monoclinic ordered Ge0.75Si0.25 (P2_1/m, No. 11), Sb substituting for Ge (site 4 of 6), 1 in 24 by HSE06 → computed widest gap near the Fermi level 0.643 eV, computed gap between filled and empty levels 0.000 eV